Calculated properties

Sr2Cu6Sn in C2/m | DFT (PBEsol) | lowest zone-center optical phonon frequency (negative if imaginary): 64.22 cm^-1